formula  space group  case  theory  remark  result
HI adsorbate on the Si termination of hexagonal MoSi₂(101̄1)  -  -  optB88-vdW//rev-vdW-DF2  the same calculation in rev-vdW-DF2 missed its lab check on binding energies; some starts fell apart, so it may be short-lived  ΔG of adsorption at 200 °C and a pressure of 10 Pa, harmonic adsorbate model 0.67 eV; ΔG of adsorption at 300 °C and a pressure of 10 Pa, harmonic adsorbate model 0.88 eV; ΔG of adsorption at 400 °C and a pressure of 10 Pa, harmonic adsorbate model 1.09 eV
gas-phase reaction SiH3(CH2Ph) → SiH3 + CH2Ph  -  -  a collision-limit estimate on CCSD(T)//PBE0-D3(BJ)  not checked against measurements  log10(k∞,max/s⁻¹) at 200 °C -15.9; log10(k∞,max/s⁻¹) at 300 °C -9.9; log10(k∞,max/s⁻¹) at 400 °C -5.6
NiCl2(10-14)  -  reaction Ni* + 2 Cl* + HNMe2(g) → Ni vacancy + NiCl(NMe2)(g) + HCl(g) at a top Ni atom (originally bonded to 5 Cl), 1.44 nm² cell  HSE06-D3(BJ)//r2SCAN+rVV10  r2SCAN+rVV10 missed its lab check on which materials etch  overall reaction energy, normalised to the number of atoms removed 4.08 eV
a-WO₃ with 4.1 OH/nm² (W native oxide model)  -  full inhibitor layer of acetic acid (bound by AcOH + OH* → C2H3O2* + H2O), grafting density 3.4 molecules/nm², 1.46 nm² simulation cell  r2SCAN+rVV10  this method missed its lab check on layers' densities and losses; another form might fill its gaps; one patch of a glass that a learned potential made  average ΔE of reaction per molecule 0.07 eV; ΔE_rxn for re-adsorbing the most weakly bound molecule 0.26 eV
Si–N bond cleavage by HF₂⁻ at Si(OH)₂-NH in the Si(OH)₂NH(SiH₂NH)₃ ring (silicon nitride cluster model) in aqueous solution  -  3 additional explicit water molecules, 1 M etchant, associative mechanism  r2SCAN-D4/SMD//B3LYP-D4  this method missed its lab check  Gibbs free energy of the product complex relative to the separated reactants at 25 °C -36.6 kJ mol⁻¹
zinc blende SiC  -  H interstitial paired with a vacant C site (Hᵢ–Va_C), 3C polytype, charge 0, spin 1/2, about C2v symmetry, nucleus: Si with 3 C at 1.88 to 1.97 Å, 3.18 Å from the atom with the most spin, mean of 2 alike  r2SCAN on HSE06 geometries  the isotropic part lacks core polarization  A_iso(²⁹Si) 7.39 MHz; silicon-29 dipolar hyperfine coupling constant (A∥ − A_iso)/2 1.11 MHz
electron-impact cracking of GeH₃(SiH₃) gas to GeH₂(SiH₃)⁺ + H + 2e⁻  -  -  CCSD(T)//ωB97X-D3(BJ)  not checked against measurements  thermodynamic energy threshold E_thr at 0 K 11.00 eV
the Au vacancy on Al/Au-terminated P21/m AuAl(10-1)  -  ideal cut, lowest-energy termination, cell with β = 92°  RPBE  not checked against measurements; this ideal face wouldn't be stable in equilibrium  effective formation energy at 300 °C relative to the stoichiometric bulk crystal 0.49 eV
gas-phase dissociative electron attachment e⁻ + SbHMe2 → SbMe2 + H⁻  -  -  r2SCAN-D4//ωB97X-D3(BJ)  not checked against measurements  thermodynamic energy threshold E_thr at 0 K 2.05 eV
amorphous-phase InGaZnO₄  -  Ga atom (bonded to 4 O at 1.83 to 1.85 Å), non-defective cell, melt-quench realization 6  LAK on r2SCAN geometries  such values missed their lab check; a learned potential made the glass  ⁷¹Ga C_Q 12.5 MHz
bare Ru(0001) surface  -  dicarbonyl(cyclopentadienyl)cobalt adsorbed on a full inhibitor layer of (dimethylamino)trimethylsilane (bound by SiMe3(NMe2) → SiC5H14N* + ½ H2; 1.9 per nm²), lateral cell area: 1.57 nm²  transition-state theory on optB88-vdW//r2SCAN+rVV10  not checked against measurements; it binds more strongly between the inhibitors; with estimated vibrations  log10(k_des/s⁻¹) for molecular desorption at 150 °C 12.6
amorphous In-Ga-Zn oxide (In:Ga:Zn = 1:1:4)  -  Ga atom (bonded to 4 O at 1.81 to 1.87 Å), defect-free, quenched sample 1  r²SCAN  such values missed their lab check; a learned potential made the glass; the sign means little, as η is near 1  ⁷¹Ga C_Q 12.9 MHz; asymmetry ηQ of the quadrupole coupling tensor 0.92
zinc blende Si₀.₅Ge₀.₅  F4̄3m, cubic  Si self-interstitial (Siᵢ), an ordered alloy, charge +1, spin 1/2, about C1 symmetry, nucleus: Si with 3 Ge at 2.35 to 2.49 Å and 1 Si at 2.41 Å, with the most spin  PBEsol on HSE06 geometries  this charge is never the stable one; sensitive to the k-mesh  site spin magnetisation (Voronoi-cell integration) 0.195 electrons
addition reaction MoO₂F₂ + H₂O → MoO(OH)₂F₂ in the gas phase  -  -  transition-state theory with Eckart tunneling on r2SCAN-D4//ωB97X-D3(BJ)  not checked against measurements; may be far slower at low pressure  log10 k at 100 °C (high-pressure limit, k in cm³ molecule⁻¹ s⁻¹) -18.9; log10 k at 200 °C (high-pressure limit, k in cm³ molecule⁻¹ s⁻¹) -17.9; log10 k at 300 °C (high-pressure limit, k in cm³ molecule⁻¹ s⁻¹) -17.2; log10 k at 400 °C (high-pressure limit, k in cm³ molecule⁻¹ s⁻¹) -16.6
HfO₂ (amorphous, initially bare) after 2-for-1 substitution of Cl for O at 5.0 O sites per square nanometer  -  lateral cell area of 1.20 nm²  HSE06//r2SCAN+rVV10  a rebuilt layer, which a real surface needn't reach; one patch of a glass that a learned potential made  highest occupied energy level in the top half of the slab with respect to vacuum -8.90 eV; lowest unoccupied state in the upper half of the slab, referenced to the vacuum level -3.86 eV
rutile TiO₂ supercell (12 formula units) containing 1 oxygen vacancy and 1 Mg substituting for Ti  -  min-energy config. found, stress = 0, SG Pm  GGA-PBEsol  not checked against measurements  calculated band gap 2.07 eV
wurtzite GaN alloyed with Lu at 16.7% of the cation sites  -  σ = 0, single SQS configuration, Ga₄₀Lu₈N₄₈  r2SCAN+rVV10  -  density ρ 6.966 g/cc; effective polar phonon frequency normal to the c axis 533 cm-1; effective polar optical phonon frequency parallel to the c axis 486 cm-1
gas-phase dissociation AlMe2(NH2)⁻ → AlMe(NH2) + CH3⁻  -  -  ωB97M-V//ωB97X-D3(BJ)  not checked against measurements; more diffuse functions might bind the anion more; the ion is at best metastable  dissociation energy (T = 0 K) 3.24 eV
bare Ru(0001) versus amorphous SiO2 with 4.1 OH per nm²  -  initial uptake of bis(ethylcyclopentadienyl)ruthenium after the inhibitor butanoic acid (100 Pa; a full layer wherever it stays), precursor at 10 Pa  transition-state theory on rev-vdW-DF2//r2SCAN+rVV10 (no better than guessing on published processes)  this method missed its lab check on sticking probabilities; first steps on ideal surfaces, not a film's selectivity; one patch of a glass that a learned potential made; the limits are for a further step that takes 1 s or no time; the slab has a lower form; this approach missed its lab check on selectivity; uptake on Ru(0001) is rough; uptake on SiO2 is rough  lower bound on the base-10 logarithm of the uptake rate on Ru(0001) relative to SiO₂ at 150 °C -4.9; maximum log10 ratio of uptake rates, Ru(0001) over SiO₂, at 150 °C (upper bound) -3.0
gas-phase reaction GaMe2(OMe) → GaHMe2 + HCHO  -  -  CCSD(T)//PBE0-D3(BJ)  not checked against measurements  reaction enthalpy at 298 K 156.1 kJ mol⁻¹
the asymmetric 60° grain boundary (-9 3 4)/(-5 -1 20) in C11b WSi2  -  -  PBEsol + SOC + Landauer transport  the same calculation in r2SCAN missed its lab check on pure metals' clean boundaries; a form of nearly equal energy has another resistance; sensitive to the cell, as the crystal has few channels  resistance–area product (RA) 14.7 fΩ m²; electron reflection coefficient R (mean), (9̄ 3 4) side incidence 65.9 %; electron reflection coefficient R (mean), (5̄ 1̄ 20) side incidence 72.0 %; area-normalized Landauer conductance 0.04684 ×10¹⁵ S/m²
Sr + W system (two neutral atoms in free space)  -  lowest-energy state found, separate α and β spatial orbitals  scalar-relativistic r2SCAN  -  ⟨S²⟩(R = 1.4 Å) 2.01; ⟨S²⟩(R = 1.5 Å) 1.01; ⟨S²⟩(R = 1.6 Å) 1.01; ⟨S²⟩(R = 1.8 Å) 1.01; ⟨S²⟩(R = 2 Å) 6.09; ⟨S²⟩(R = 2.2 Å) 6.19
reaction Ir(EtCp)(CO)* → Ir(CO)* + (EtCp)* on Ir(111)  -  -  optB88-vdW//rev-vdW-DF2  this method puts whole depositions too far uphill  energy of reaction with all species adsorbed separately 0.37 eV
bare TiN(100) substrate compared with an amorphous Si₃N₄ substrate exposing 4.3 NH₂ and 4.3 NH sites per nm²  -  initial uptake of RuO4 after the inhibitor 1,2,4-triazole (100 Pa; a layer with a one-molecule gap in each cell wherever it stays), under 10 Pa of precursor  transition-state theory on rev-vdW-DF2//r2SCAN+rVV10 (no better than guessing on published processes)  this method missed its lab check on sticking probabilities; first steps on ideal surfaces, not a film's selectivity; one patch of a glass that a learned potential made; the slab has a lower form; this approach missed its lab check on selectivity; uptake on TiN(100) may be too high  log₁₀ of the uptake-rate ratio of TiN(100) to Si₃N₄ at 150 °C 9.5; log₁₀ of the uptake-rate ratio of TiN(100) to Si₃N₄ at 250 °C 9.0